crystal & symmetry & system & theory & remark & isotropic ¹¹B hyperfine coupling constant [MHz] & b(¹¹B) (A∥ = a + 2b) [MHz] & ¹¹B quadrupolar coupling constant CQ [MHz] & spin density integrated over the atom's Voronoi cell [electrons] \\
\hline
h-boron nitride & No. 194 & C_N–V_B, at the measured lattice, charge -1, spin 1/2, about C1 symmetry, nucleus: B with 2 N at 1.44 to 1.55 Å and 1 C at 1.69 Å, 1.69 Å from the atom with the most spin & PBEsol on HSE06 geometries & a lower, rearranged state exists & -16.9 & 2.36 & 3.10 & 0.051 \\